Within DFT (r2SCAN), zinc monoxide (P6_3mc, #186) (wurtzite-type, uniaxial tension along [2-1-10] superimposed on a constant 4 GPa hydrostatic pressure, other stresses relaxed, stress and strain excluding the hydrostatic preload) is found to have an enthalpy change ΔH at a tensile strain of 1% of 0.4 meV atom⁻¹, an enthalpy change ΔH at a tensile strain of 2.5% of 2.5 meV atom⁻¹, an enthalpy change ΔH at a tensile strain of 5% of 9.5 meV atom⁻¹, an enthalpy change ΔH at a tensile strain of 7.5% of 20.6 meV atom⁻¹, an enthalpy change ΔH at a tensile strain of 10% of 35.3 meV atom⁻¹ and an enthalpy change ΔH at a tensile strain of 12.5% of 52.8 meV atom⁻¹.

Within ωB97M-V/SMD//B3LYP-D4, the intermediate for Al-O bond breaking in Al2O3 wet etching by aqueous Cl⁻ (cluster model Al(OH)2(H2O)-OAl(OH)2(H2O)) (3 further explicit waters, etchant at 1 mol/L, a path on which the metal first binds the new group; at this point: with the bond whole and a new group other than water on the metal) is found to have a WBI of the Al–O bond to the leaving group of 0.41 and a Wiberg bond index of the newly formed Al–Cl bond of 0.53.